optB88-vdW//r²SCAN+rVV10 gives the reaction [C6H6N]* + ZnEt2 → Et* + [C6H6N]ZnEt (ZnEt2 = diethylzinc) at a full inhibitor layer of aniline (bound by aniline → C6H6N* + ½ H2; 4.5 per nm²) on bare TiN(100) (1.78 nm² cell) (remark: not checked against measurements) a reaction energy (from the separated reactants to the adsorbed products) of 1.64 eV and a reaction energy (from the separated reactants to the separated products) of 1.90 eV.
r²SCAN+rVV10 predicts that the reaction Hf(NMe2)4 → HfC8H24N4(H)* (in which the surface's O-H bond parts, with what it took from the surface in brackets; Hf(NMe2)4 = tetrakis(dimethylamido)hafnium) at a full inhibitor layer of 1,2-ethanedithiol (bound by ethanedithiol + OH* → C2H5S2* + H2O; 3.3 per nm²) on amorphous HfO2 with 6.7 OH/nm² (surface cell area 1.19 nm²) (remark: not checked against measurements; one patch of a glass that a learned potential made; other bonds change too) has a reaction energy (from the separated reactants to the adsorbed products) of -1.34 eV.
transition-state theory on optB88-vdW//r²SCAN+rVV10 gives the reaction O-[C3H9Si]* + GaMe3 → O-GaMe2* + [C3H9Si]Me (GaMe3 = trimethylgallium) at a full inhibitor layer of (dimethylamino)trimethylsilane (bound by SiMe3(NMe2) + H* → SiC3H9* + C2H7N; 2.8 per nm²), less one molecule per cell, on amorphous SiO2 with 4.1 OH/nm² (supercell area 1.45 nm², p_gas = 10 Pa) (remark: not checked against measurements; one patch of a glass that a learned potential made; the slab has a lower form; with estimated vibrations) a log10 of the rate constant of the reaction from the adsorbed state in s⁻¹ (250 °C) of -8.7.
transition-state theory on r²SCAN+rVV10 gives the reaction HfCl4 → HfCl3* + Cl* at a full inhibitor layer of butanethiol (bound by BuSH → C4H9S* + ½ H2; 5.9 per nm²) on bare Cu(100) (1.01 nm² cell, gas at 10 Pa) (remark: not checked against measurements; an inhibitor lifts off the surface, over an unknown barrier; includes a rearrangement of the surface; the inhibitors move aside, over an unknown barrier; with estimated vibrations) a log10 of the prefactor of the reaction from the adsorbed state in s⁻¹ (250 °C) of 12.9 and a log10 of the rate constant of the reaction from the adsorbed state in s⁻¹ (250 °C) of -3.5.
r²SCAN+rVV10 gives tetrakis(dimethylamido)hafnium adsorbed on a full inhibitor layer of diethyl disulfide (bound by Et2S2 → 2 C2H5S*; 2.5 per nm²) on bare Ru(0001) slab (surface cell area 1.57 nm²) (remark: not checked against measurements) a molecular adsorption energy (negative if bound) of -0.69 eV.
transition-state theory on rev-vdW-DF2//r²SCAN+rVV10 gives bis(ethylcyclopentadienyl)ruthenium adsorbed on a full inhibitor layer of aniline (bound by aniline → C6H6N* + ½ H2; 2.7 per nm²) on bare W(110) (1.48 nm² cell) (remark: not checked against measurements; with estimated vibrations) a Arrhenius activation energy of molecular desorption (250 °C) of 0.76 eV, a log10 of the rate constant of molecular desorption in s⁻¹ (150 °C) of 9.1, a log10 of the rate constant of molecular desorption in s⁻¹ (250 °C) of 10.9 and a log10 of the rate constant of molecular desorption in s⁻¹ (350 °C) of 12.1.